Calculated properties

Ge(100)-(2×1), with one H on each dimer atom, etch step (*Ge)2(*GeH)Ge(NH2) + H2O(g) → (*Ge)2Ge(NH2)(OH) + *GeH2 (H2O breaking the Ge-Ge dimer bond), 1.28 nm² cell; HSE06-D3(BJ)//r2SCAN+rVV10 with a ωB97M-V cluster correction (remark: not checked against measurements); adsorption energy before reaction (negative if bound) -0.40 eV; reaction energy (from the separated reactants to the product) -0.20 eV
amorphous Si<sub>2</sub>N<sub>2</sub>O surface bearing 1.7 NH<sub>2</sub> groups, 3.4 OH groups and 3.4 NH groups per square nanometer, etch step (*N)(*O)2SiF + HF(g) → (*O)2SiF2 + *NH (HF breaking the Si-N back bond, with a neighbouring group of the surface as the proton's relay), at the Si that starts bonded to F at 1.59, O at 1.62, O at 1.62 and N at 1.70 Å, whose 1.70 Å bond breaks, 1.18 nm² cell; HSE06-D3(BJ)//r2SCAN+rVV10 (remark: not checked against measurements; one patch of a glass that a learned potential made; one site of one small amorphous model; the surface is metastable, as it has a lower form); adsorption energy before reaction (negative if bound) -0.76 eV
α-cristobalite SiO2(101) with 4.9 single silanols per nm², reaction O-SiHCl2* + O3 → O-SiCl2(OOOH)* (oxidant's insertion; following O-H* + SiHCl3 → O-SiHCl2* + HCl; the grafted Si is bonded to one O of the surface), 1.63 nm² cell; r2SCAN+rVV10 (remark: not checked against measurements); adsorption energy before reaction (negative if bound) -0.29 eV; reaction energy (from the separated reactants to the product) -3.60 eV; reaction energy (from the separated reactants to the product, at the best site found) -3.88 eV
otherwise H-covered 4H-SiC(000-1), reaction H2O(g) → OH* + H* (dissociative adsorption) at two neighbouring top atoms (bare C and bare C), 0.98 nm² cell; r2SCAN+rVV10 (remark: not checked against measurements); adsorption energy before reaction (negative if bound) -0.32 eV; reaction energy (from the separated reactants to the product) -2.70 eV
(111)-oriented bixbyite Y<sub>2</sub>O<sub>3</sub> with a clean surface, ligand transfer O* + BF3 → O-BF2* + F*, which hands F to a top Y atom (originally bonded to 5 O), 1.94 nm² cell; ωB97M-V//r2SCAN+rVV10 (remark: not checked against measurements); adsorption energy before reaction (negative if bound) -2.97 eV
amorphous Si<sub>3</sub>N<sub>4</sub> surface with 4.3 F/nm² and 4.3 NH/nm², etch step (*N)SiF3 + H(g) → *N• + SiHF3(g) (H• breaking the last Si-N back bond, from the Si side; once the site has reacted with 2 HF), at a site with one Si that starts bonded to F at 1.57, F at 1.58, F at 1.58 and N at 1.67 Å, whose 1.67 Å bond breaks, 1.16 nm² cell; r2SCAN+rVV10 (remark: not checked against measurements; one patch of a glass that a learned potential made; one site of one small amorphous model; the surface is metastable, as it has a lower form); adsorption energy before reaction (negative if bound) -0.11 eV
OH-terminated amorphous InGaZnO<sub>4</sub> (6.9 OH nm⁻²), reaction OH* + EtOH → OEt* + H2O (surface group's replacement), 1.16 nm² cell; HSE06-D3(BJ)//r2SCAN+rVV10 (remark: not checked against measurements; one patch of a glass that a learned potential made); adsorption energy before reaction (negative if bound) -1.00 eV; reaction energy (from the separated reactants to the separated products) 0.11 eV; reaction energy (from the separated reactants to the separated products, at the best site found) -0.18 eV; reaction energy (from the separated reactants to the adsorbed products, before desorption) -0.58 eV; desorption energy of the gaseous product 0.68 eV
Si(100)-2×1 fully terminated by H–Si–Si–H dimers, reaction Si-H* + GeBr4 → Si-GeBr3* + HBr (ligand exchange on a hydrogen-ended surface), 1.18 nm² cell; rev-vdW-DF2//r2SCAN+rVV10 (remark: not checked against measurements); adsorption energy before reaction (negative if bound) -0.43 eV; reaction energy (from the separated reactants to the separated products) -0.29 eV; reaction energy (from the separated reactants to the adsorbed products, before desorption) -0.48 eV; desorption energy of the gaseous product 0.20 eV
bare wurtzite ZnO(10-10), reaction ZrCl4 → ZrCl3* + Cl* (dissociative adsorption), 1.34 nm² cell; rev-vdW-DF2//r2SCAN+rVV10 (remark: not checked against measurements); adsorption energy before reaction (negative if bound) -3.61 eV; reaction energy (from the separated reactants to the product) -3.32 eV
clean monoclinic HfO<sub>2</sub>(-111), reaction TiCl4 → TiCl3* + Cl* (dissociative adsorption), 1.31 nm² cell; HSE06-D3(BJ)//r2SCAN+rVV10 (remark: not checked against measurements); adsorption energy before reaction (negative if bound) -3.39 eV; reaction energy (from the separated reactants to the product) -3.31 eV; reaction energy (from the separated reactants to the product, at the best site found) -3.36 eV
unpassivated clean InSb(110) surface, reaction Sb(CH3)3(g) → Sb(CH3)2* + CH3* (dissociative adsorption; Sb(CH3)2 goes to the Sb atom and CH3 to the In atom) at two bonded surface atoms (bare In and bare Sb), 1.80 nm² cell; rev-vdW-DF2//r2SCAN+rVV10 (remark: not checked against measurements); adsorption energy before reaction (negative if bound) -0.78 eV; reaction energy (from the separated reactants to the product) -0.69 eV
ScF<sub>3</sub>(100) surface at its five-coordinated site, ligand transfer F* + TiCl4 → Cl* + TiFCl3, which hands Cl to a top Sc atom (originally bonded to 5 F; already with 2 Cl in place of as many F), 1.62 nm² cell; r2SCAN+rVV10 (remark: not checked against measurements); adsorption energy before reaction (negative if bound) -1.25 eV
hydroxylated m-ZrO<sub>2</sub>(-111) surface with 2.3 nm⁻² terminal OH, 2.3 nm⁻² bridging OH and 2.3 nm⁻² H<sub>2</sub>O, reaction O-H* + TiCl4 → O-TiCl3* + HCl (first ligand exchange), 1.33 nm² cell; rev-vdW-DF2//r2SCAN+rVV10 (remark: not checked against measurements; includes a rearrangement of the surface; other bonds change too); adsorption energy before reaction (negative if bound) -1.77 eV
hydroxylated rutile SnO2(110), with 4.7 terminal OH and 4.7 bridging OH per nm², reaction O-H* + Sn(NEtMe)4 → O-Sn(NEtMe)3* + HNEtMe (first ligand exchange), 1.29 nm² cell; r2SCAN+rVV10 (remark: not checked against measurements; other bonds change too; sensitive to the slab's thickness); adsorption energy before reaction (negative if bound) -1.07 eV; reaction energy (from the separated reactants to the separated products) -0.98 eV; reaction energy (from the separated reactants to the adsorbed products, before desorption) -1.99 eV; desorption energy of the gaseous product 1.01 eV
diamond(001)-2×1, otherwise covered with H, reaction PH3(g) → PH2* + H* (dissociative adsorption) at the two atoms of one dimer (bare C and bare C), 1.01 nm² cell; HSE06-D3(BJ)//r2SCAN+rVV10 with a ωB97M-V cluster correction (remark: not checked against measurements); adsorption energy before reaction (negative if bound) -0.26 eV; reaction energy (from the separated reactants to the product) -3.32 eV
pristine (110) facet of GaP, reaction H2O(g) → OH* + H* (dissociative adsorption; OH goes to the Ga atom and H to the P atom) at two bonded surface atoms (bare Ga and bare P), 1.25 nm² cell; rev-vdW-DF2//r2SCAN+rVV10 (remark: not checked against measurements); adsorption energy before reaction (negative if bound) -0.95 eV; reaction energy (from the separated reactants to the product) -0.68 eV